According to PET-OMAD-S (machine-learned potential), Cs$_2$AgLaCl$_6$ (space group Fm-3m) has an E$_{form}$ of -1.74 eV/atom.
According to SevenNet-0 (machine-learned potential), ZrHfMo$_4$N$_6$ (space group P-3m1) has an E$_{form}$ of -0.76 eV/atom.
At the PET-OMat-S (machine-learned potential) level, FePtPdNi (space group Pmmm) shows an E$_{form}$ of -0.15 eV/atom.
At the DFT (PBEsol) level, Mg$_2$CdZnO$_4$ (space group P4mm) shows an E$_{form}$ of -1.95 eV/atom.